Computed values

According to r2SCAN+rVV10, Ga2InTe3 [C2/m] has a calculated monolayer E_g,dir − E_g of 0.00 eV, an IP of the freestanding monolayer of 5.25 eV, a vacuum level difference across the freestanding monolayer of 0.00 eV, a calculated E_g(monolayer) − E_g(bulk) of 0.37 eV and a net magnetic moment per unit area of a freestanding monolayer of 0 μB per nm². According to rev-vdW-DF2, CuGaSe2 [P2/m] has a calculated monolayer E_g,dir − E_g of 0.00 eV, an IP of the freestanding monolayer of 5.08 eV, a vacuum level difference across the freestanding monolayer of 0.00 eV, a calculated E_g(monolayer) − E_g(bulk) of 0.40 eV and a net magnetic moment per unit area of a freestanding monolayer of 0 μB per nm². According to rev-vdW-DF2, AlGaH3NSe3 [P2_1] has a calculated monolayer E_g,dir − E_g of 0.00 eV, an IP of the freestanding monolayer of 3.28 eV, a vacuum level difference across the freestanding monolayer of 0.00 eV, a calculated E_g(monolayer) − E_g(bulk) of 0.08 eV and a net magnetic moment per unit area of a freestanding monolayer of 0 μB per nm². At the r2SCAN+rVV10 level, Li2Ca(CO3)2·2H2O [P2_1/c] shows a calculated monolayer E_g,dir − E_g of 0.08 eV, an IP of the freestanding monolayer of 4.03 eV, a vacuum level difference across the freestanding monolayer of 0.00 eV, a calculated E_g(monolayer) − E_g(bulk) of -2.14 eV and a net magnetic moment per unit area of a freestanding monolayer of 0 μB per nm². At the r2SCAN+D3 level, rhombohedral C60 polymer (C) shows a calculated monolayer E_g,dir − E_g of 0.11 eV, an IP of the freestanding monolayer of 5.35 eV, a vacuum level difference across the freestanding monolayer of 0.00 eV, a calculated E_g(monolayer) − E_g(bulk) of 0.15 eV and a net magnetic moment per unit area of a freestanding monolayer of 0 μB per nm². At the r2SCAN+rVV10 level, CaSb2Te4 [R-3m] shows a calculated monolayer E_g,dir − E_g of 0.18 eV, an IP of the freestanding monolayer of 5.28 eV, a vacuum level difference across the freestanding monolayer of 0.00 eV, a calculated E_g(monolayer) − E_g(bulk) of 0.52 eV and a net magnetic moment per unit area of a freestanding monolayer of 0 μB per nm². According to r2SCAN+rVV10, Al2Te5 [C2/m] has a calculated monolayer E_g,dir − E_g of 0.16 eV, an IP of the freestanding monolayer of 5.16 eV, a vacuum level difference across the freestanding monolayer of 0.00 eV, a calculated E_g(monolayer) − E_g(bulk) of 0.41 eV and a net magnetic moment per unit area of a freestanding monolayer of 0 μB per nm². According to vdW-DF3-opt2, H2LiN [P-42_1m] has a calculated monolayer E_g,dir − E_g of 0.00 eV, an IP of the freestanding monolayer of 4.87 eV, a vacuum level difference across the freestanding monolayer of 0.00 eV, a calculated E_g(monolayer) − E_g(bulk) of -0.52 eV and a net magnetic moment per unit area of a freestanding monolayer of 0 μB per nm². At the r2SCAN+rVV10 level, Cl6Li2V [R-3] (orbitals: Cl Li V) shows a calculated monolayer E_g,dir − E_g of 0.00 eV, an IP of the freestanding monolayer of 7.35 eV, a vacuum level difference across the freestanding monolayer of 0.00 eV, a calculated E_g(monolayer) − E_g(bulk) of 0.08 eV and a net magnetic moment per unit area of a freestanding monolayer of 3.1 μB per nm². At the r2SCAN+rVV10 level, Sr2Pb6La4V5S22 [P-1] (orbitals: La Pb S Sr V) shows a calculated monolayer E_g,dir − E_g of 0.04 eV, an IP of the freestanding monolayer of 4.59 eV, a vacuum level difference across the freestanding monolayer of 0.00 eV, a calculated E_g(monolayer) − E_g(bulk) of 0.00 eV and a net magnetic moment per unit area of a freestanding monolayer of 0 μB per nm². According to r2SCAN+rVV10, NaP2S6Y [C2] has a calculated monolayer E_g,dir − E_g of 0.00 eV, an IP of the freestanding monolayer of 7.13 eV, a vacuum level difference across the freestanding monolayer of 0.00 eV, a calculated E_g(monolayer) − E_g(bulk) of 0.18 eV and a net magnetic moment per unit area of a freestanding monolayer of 0 μB per nm². At the r2SCAN+rVV10 level, AlSi6C7H [P-3m1] (orbitals: Al C H Si) shows a calculated monolayer E_g,dir − E_g of 0.50 eV, an IP of the freestanding monolayer of 3.22 eV, a vacuum level difference across the freestanding monolayer of 0.00 eV, a calculated E_g(monolayer) − E_g(bulk) of 0.02 eV and a net magnetic moment per unit area of a freestanding monolayer of 0 μB per nm².